Calculated properties

[r²SCAN] B diffusion along the Σ17 (530)[001] symmetric tilt grain boundary in bcc W (remark: this method missed its lab check): interstitial B migration energy along [001] = 2.84 eV, interstitial B migration energy along [35̄0] = 3.13 eV
[ωB97M-V with measured sublimation enthalpies] the reaction Cu(hfac)(vtms)(g) + 5/2 H2(g) + 4 O2(g) → Cu(s) + vtms(g) + 5 CO2(g) + 6 HF(g), hfac: hexafluoroacetylacetonate, vtms: vinyltrimethylsilane, SiC5H12 (remark: this method missed its lab check): heat of reaction at 298 K (ΔH) = -19.96 eV
[r²SCAN] amorphous InGaZnO4 of low density (5.53 g/cm³), In atom (neighbours O at 2.05, 2.18, 2.20 and 2.31 Å; nearest metal Zn at 3.04 Å; 1.93 Å from the defect) with the most spin in its sphere at an O vacancy with one H 2.4 Å away (charge 0; as H on metal; the missing O was bonded to 2 In and 1 Zn; the metals nearest to the vacant site are In at 1.9 Å, In at 2.3 Å, Zn at 2.4 Å, In at 3.2 Å and Zn at 3.3 Å) (remark: a learned potential made the glass; this form is never the stable one in HSE06): s-channel spin population in the atom's projector augmented-wave sphere = 0.150 electrons, p-orbital spin population in the atom's PAW sphere = 0.100 electrons, d component of the site-projected spin magnetisation (PAW sphere) = 0.003 electrons
[r2SCAN molecular dynamics] adsorbate-free MgO(100), one impact of a neutral 50 eV Ar atom, incident along the normal, on a line that passes 1.09 Å from O at the top and 1.11 Å from Mg at the top, slab at 0 K (remark: the total energy wasn't well conserved; one trajectory, not a mean): max. recoil KE of any Mg slab atom = 12.73 eV, max. recoil KE of any O slab atom = 9.25 eV
[r²SCAN] diffusion of the Si self-interstitial along the Σ5 (310)[001] symmetric tilt grain boundary in fluorite CoSi2 (remark: not checked against measurements; the defect's lowest form includes an antisite, and might come apart): segregation energy relative to the same defect in bulk CoSi₂ (negative = favourable) = -1.19 eV
[r2SCAN on HSE06 geometries] bixbyite In₂O₃ (space group Ia3̄, No. 206), osmium replacing indium, charge +3, spin 1, on the In site with 6 O at a mean 2.19 Å, about C2 symmetry, nucleus: In with 6 O at 2.10 to 2.34 Å, 3.41 Å from the atom with the most spin, mean of 2 alike (remark: the isotropic part lacks core polarization): A_iso(¹¹⁵In) = 62.5 MHz, ¹¹⁵In dipolar hyperfine coupling T (A∥ = A_iso + 2T) = 3.73 MHz
[PBEsol] polar orthorhombic (Pca21) Hf0.5Zr0.5O2 with uncompensated vacancies on 1.56% of the O sites, clamped to the polar phase's (001) plane at +2% biaxial strain, in its own lowest orientation, one quasi-random Hf16Zr16O63 cell (remark: not checked against measurements): short lattice constant of the pseudocubic cell = 4.968 Å, length of the middle pseudocubic axis = 5.135 Å, longest pseudocubic lattice parameter = 5.345 Å
[rev-vdW-DF2//r2SCAN+rVV10] bare (110) face of rutile TiO₂, reaction H2 → H* + H* (dissociative adsorption), 1.15 nm² cell (remark: not checked against measurements; sensitive to the slab's thickness): E_ads of the unreacted molecule (negative = bound) = -0.15 eV
[rev-vdW-DF2] α-cristobalite SiO2(101) with 4.9 single silanols per nm², band of the O-H stretch of OH bonded to Si (one mode per cell) at the reacting site before the step O-SiMe3* + AlMe2(OiPr) → O-AlMe(OiPr)* + SiMe4 (earlier: SiMe3(NMe2) binds at O-H and loses NMe2 as HNMe2), 1.6 nm² cell (remark: such values missed their lab check in r2SCAN+rVV10): harmonic wavenumber = 3653 cm-1
[HSE06 on r2SCAN geometries] amorphous GaZnO_x (Ga/Zn = 2/1), Zn atom (bonded to 4 O at 1.91 to 2.07 Å), defect-free, quenched sample 8 (remark: such values missed their lab check; a learned potential made the glass): nuclear quadrupole coupling constant C_Q of ⁶⁷Zn = -15.0 MHz
[PBE0-D3(BJ) on r2SCAN+rVV10 geometries] amorphous HfSiO4, reaction Si-O + HCl → Si-Cl + H-O of one molecule with one Si-O bond, at one 1.65 Å bond picked as typical, with the attacked Si bonded to 4 O, and the leaving O to 1 Si and 2 Hf at angles of 125° and 137° to the bond (remark: the same calculation in r2SCAN+rVV10 missed its lab check on reaction energies; a learned potential made the glass; other bonds change too; the search is unsure in glasses with a metal): E(product) − E(empty glass) − E(free molecule) = 0.96 eV
[DD-RSH-CAM] scandium aluminum nitride (ScAl₇N₈) (space group Cm, No. 8), lead replacing scandium, an ordered alloy (remark: spin-orbit coupling matters here, and is left out; a charge may not be stable; this method missed its lab check): (0/+) defect level above the top of the valence band = 4.36 eV, (0/+) defect level below the bottom of the conduction band = 1.64 eV, (−/0) defect level above the top of the valence band = 4.41 eV, (−/0) defect level below the bottom of the conduction band = 1.59 eV
[PBEsol on HSE06 geometries] zinc-blende InP (space group F-43m), P on In's site next to P on In's site, charge -1, spin 1/2, about C1 symmetry (remark: this charge is never the stable one): total net spin on indium atoms = 0.26 electrons, total net spin on phosphorus atoms = 0.74 electrons
[r2SCAN+rVV10] amorphous Ta3N5, reaction Ta-N + CH3OH → Ta-OCH3 + H-N of one molecule with one Ta-N bond, at one 2.11 Å bond picked for a low transition state, with the attacked Ta bonded to 6 N, and the leaving N to 4 Ta at angles of 95°, 119° and 148° to the bond, in the product (remark: a learned potential made the glass; other bonds change too; the attacked bond doesn't fully break): attacked-Ta Bader charge = 2.66 e, atoms-in-molecules (AIM) net charge of the leaving nitrogen = -1.50 e, AIM charge on the oxygen atom from the reactant molecule = -1.20 e, atoms-in-molecules (AIM) net charge of the transferred hydrogen = 0.45 e
[r²SCAN] Ru-Al compound Ru₂Al₃ (space group I4/mmm, No. 139), vacancy-mediated migration of vanadium, on Al's site, paired with a vacancy of Al (remark: not checked against measurements; activation energies built on it missed their lab check): E_m in the (001) plane = 1.18 eV, upper bound on the 3D migration barrier = 3.75 eV, highest transition-state energy among the impurity hops, referenced to the ground-state impurity–vacancy complex = 1.18 eV
[PBEsol on HSE06 geometries] hafnium zirconium oxide (HfZrO₄) (space group Pc, No. 7), silver replacing hafnium, polar orthorhombic phase, Hf and Zr in alternate (001) planes, charge 0, spin 1/2, about C1 symmetry, nucleus: O with 2 Zr at 2.09 to 2.10 Å, 1 O at 2.20 Å, 1 Ag at 2.53 Å and 1 Hf at 2.69 Å, with the most spin: ¹⁷O A_iso = -23.6 MHz, axial component of the ¹⁷O hyperfine tensor, (A∥ − A_iso)/2 = -72.4 MHz, quadrupolar coupling constant χ of oxygen-17 = -7.59 MHz, net unpaired spin inside the atomic Voronoi polyhedron = 0.459 electrons
[PBEsol] perovskite cell of 8 SrZrO₃ units with 6 of its zirconium atoms replaced by hafnium, one quasi-random cell, stress-free, space group P21/m, pseudocubic axes a ≤ b ≤ c (remark: not checked against measurements): cell length a = 4.069 Å, unit-cell dimension b = 4.079 Å, c-axis lattice constant = 4.079 Å, unit-cell volume per formula unit (V/Z) = 67.71 Å3, mean bridging-anion bond angle between neighbouring octahedra = 156.1 degrees, largest deviation of α, β or γ from 90° = 0.5 degrees
[G0W0@ωB97X-D3(BJ)//ωB97X-D3(BJ)] gaseous Zn(SMe), name: (methanethiolato)zinc (remark: not checked against measurements): IE of occupied level 1, numbered from the top with degenerate levels merged = 7.9 eV, IE of occupied level 2, numbered from the top with degenerate levels merged = 8.8 eV, IE of occupied level 3, numbered from the top with degenerate levels merged = 10.1 eV, IE of occupied level 4, numbered from the top with degenerate levels merged = 10.8 eV, IE of occupied level 5, numbered from the top with degenerate levels merged = 12.5 eV, IE of occupied level 6, numbered from the top with degenerate levels merged = 14.9 eV
[LDA] Mg/Zr co-doped rocksalt Al₀.₇₅Sc₀.₂₅N with 8.33% Mg and 8.33% Zr on the cation sites, stress-free, one quasi-random Al28Sc12Zr4Mg4N48 cell (remark: the same calculation in r2SCAN+rVV10 missed its lab check): relative energy with respect to the wurtzite phase = -34.6 meV per formula unit
[transition-state theory on CCSD(T)//PBE0-D3(BJ)] the gas-phase reaction AlMe2(tBu) → AlHMe2 + Me2C=CH2 (remark: not checked against measurements): log10 k_uni (s⁻¹) in the high-pressure limit at 200 °C = -2.4, log10 k_uni (s⁻¹) in the high-pressure limit at 300 °C = 0.2, log10 k_uni (s⁻¹) in the high-pressure limit at 400 °C = 2.1
[PBEsol] hydroxylated monoclinic HfO2(-111), with 2.3 terminal OH and 2.3 bridging OH per nm², band of the Si-H stretch of SiH bonded to Hf and two O (one mode per cell) at the reacting site after the step O-H* + SiH3(NSi2H6) → O-SiH3* + disilazane, 1.3 nm² cell (remark: not checked against measurements; the product may have lower forms): I_IR per cell (E ⊥ surface) = 45 km/mol
[RPBE on r2SCAN geometries] amorphous Ti₄₂Si₈N₅₀ with one Ti atom replaced by V, mean over sites (remark: not checked against measurements; a learned potential made the glass; other atoms move most in some hops; sites were chosen for an easy hop of the host's atom): vacancy exchange barrier with a neighboring Ti vacancy = 1.09 eV, activation energy offset from titanium self-diffusion by vacancy hopping (migration energy difference minus vacancy binding energy) = 0.09 eV
[r2SCAN ΔSCF on HSE06 geometries] SiO2 on Si(110), Si atom (bonded to 1 H at 1.51 Å, 1 O at 1.68 Å and 2 Si at 2.32 to 2.35 Å; bonded to the added H; 0.3 Å into the Si from the interface) at interstitial H (charge -1; 1.1 Å into the amorphous SiO2 from the interface) in a stack (remark: atoms' shifts narrowly missed their lab check; one small model of the interface; the frozen core made Si's shifts 12% too large in test molecules): binding-energy shift of the Si 2p photoemission line from its mean position in the defect-free Si interior = 0.17 eV
[LDA] anatase TiO2 with 1 Sc for Ti and 1 Cl for O in 16 formula units, lowest arrangement found, stress-free, space group Pm, the ideal anatase cell's axes a ≤ b (remark: not checked against measurements; the cell is polar, so this may be a frozen ferroelectric's response; includes local shifts around the defects): P_ionic from formal oxidation states = 5.1 μC/cm²
[r2SCAN+rVV10//rev-vdW-DF2] splitting of surface-bound CH₃CH₂CH₂CH₂ into surface-bound CH₃CH₂CH₂CH and one hydrogen adatom on the silicon/titanium-terminated (131) face of C54 TiSi₂ (a-axis shortest, c-axis longest) (remark: the same calculation in rev-vdW-DF2 missed its lab check): intrinsic activation energy of the surface step, from the adsorbed reactant = 0.86 eV
[optB88-vdW//rev-vdW-DF2] CH₃O on Mo(110) with 1.8 preadsorbed CH₂CHCHCH₂ per nm², 1.12 nm² cell (remark: the same calculation in rev-vdW-DF2 missed its lab check on clean surfaces; the layer has a lower arrangement that the search missed): formation energy relative to CH₄(g), H₂O(g) and H₂(g) = -0.53 eV, change in E_ads with respect to the pristine surface (positive = less strongly bound) = 0.10 eV
[r2SCAN ΔSCF on r2SCAN+rVV10 geometries] fluorinated wurtzite ZnO(10-10), with 11.9 F per nm², Hf atom (bonded to 4 Cl, and to O and F of the surface) of intact adsorbed HfCl4, coverage 0.75 per nm² (remark: its lab check passed, but had no case like this; the surface is metastable, as it has a lower form; its calibration, in a metal, may not carry over; at best metastable, as a reacted form is lower; a bond of the surface opens; less sure for a transition metal in a compound): Hf 4f7/2 binding energy (referenced to the vacuum level of the adsorbate-free surface, calibrated to one measured line) = 24.06 eV
[DD-r2SCAN] 4H-SiC, aluminum–silicon complex (Al(Si)–Si(C)), on the quasi-cubic site of C and the quasi-cubic site of Si, net spin 1 μB at charge 0 and 0 μB at charge -1 (remark: the pair isn't bound at some charges; from an extrapolated curve; such barriers missed their lab check, and real ones can be far lower): ΔE_b for hole capture, q = -1 (classical, from potential energy curves along the configuration coordinate) = 1.16 eV
[r2SCAN+rVV10] a-SiC:H (42 at.% H, Si₄₀C₄₄H₆₀), one HCl molecule, at one cell's bottleneck, in a ring of 9 Si and 9 C atoms, centred 1.63 Å from the nearest atom of the undisturbed glass, closest contact H to H 1.46 Å, at the transition state (remark: the glass is a bond-switching model; for the intact gas, which may also react with the glass): Bader charge q_mol of the molecule = -0.07 e, molecular bond length = 1.317 Å, max. glass-atom displacement = 1.24 Å, host strain energy = 1.42 eV
[HSE06 ΔSCF on r2SCAN+rVV10 geometries] hydroxylated monoclinic ZrO2(-111), with 4.5 bridging OH per nm², C atom (in C7H10NZr; bonded to 2 H, N and Zr) of the adsorbed product of the step O-Zr(C5H5)(NMe2)2* → O-Zr(C5H5)(NMeCH2)* + HNMe2 (earlier: ZrCp(NMe2)3 binds at O-H and loses NMe2 as HNMe2), coverage 0.75 per nm² (remark: its lab check passed, but had no case like this; the product may have lower forms): C 1s binding energy (referenced to the vacuum level of the adsorbate-free surface, calibrated to one measured line) = 288.06 eV
[r²SCAN] amorphous GaZnO_x (Ga/Zn = 5/1), O atom (bonded to 3 Ga; 2.86 Å from the defect) at an O vacancy with one H 2.2 Å away (charge -1; as H on metal; the missing O was bonded to 2 Ga and 1 Zn; the metals nearest to the vacant site are Ga at 1.6 Å, Ga at 1.7 Å, Zn at 2.4 Å, Ga at 3.0 Å and Ga at 3.1 Å) (remark: not checked against measurements; a learned potential made the glass; metals trap two of the electrons; without the cell's charged background, about 0.2 eV higher per unit of positive charge; with the core hole its sign may differ): initial-state O 1s core-level binding energy shift relative to the O average in the defect-free film = 0.48 eV, initial-state O 1s core-level binding energy shift relative to the same atom in the defect-free structure = 0.10 eV
[PBEsol on rescaled r2SCAN geometries] tantalum nitride (TaN) (space group Fm3̄m, No. 225), free-standing 0.38 nm thick (111) film, 3 atomic layers, both faces Ta-terminated, 300 K, current along [10-1] (remark: not checked against measurements): G_ball/W = 5.37 G₀/nm, Sharvin conductance per unit cross section G_Sh/A = 1.10 ×10¹⁵ S/m², ballistic conductance per area normalized to the bulk value = 0.659, fraction of bulk conductivity at the same constant scattering time = 0.410